First-principles data

formula & space group & system & measured & functional & remark & result \\
\hline
LiInRuH6 & P312, #149 & - & - & PBEsol & - & formation enthalpy -0.13 eV atom⁻¹ \\
In$_{2}$PAs & #156 & biaxially strained by +2.4% in the (0001) plane, cell otherwise fixed & - & HSEsol & - & calculated band gap 0.49 eV \\
MoIr$_{5}$ & #65 & at 12 GPa & - & HSE06 & - & atomic volume 13.7 Å3/atom \\
Sr2GeSiN4 & I-4 & - & - & r²SCAN+D3(BJ) & doubtful & average electron effective mass 1.35 m_0 \\
LiNbO3-type ZnTiO$_{3}$ & #161 & (0001) biaxial strain, ε = -1.5% & unstrained ZnTiO3 (R-3): band gap = 3.1 eV & HSE06 & - & calculated minimum vertical band gap 4.590 eV \\
L12 CrNi$_{3}$ & - & - & - & SCAN+rVV10 & - & calculated band gap 0.00 eV \\
B$_{7}$NAs$_{6}$ & #146 & - & - & rVV10 & - & calculated band gap 1.64 eV \\
Ge2MgSe2Te & Immm & - & - & LDA & - & atomic volume 22.4 Å3/atom \\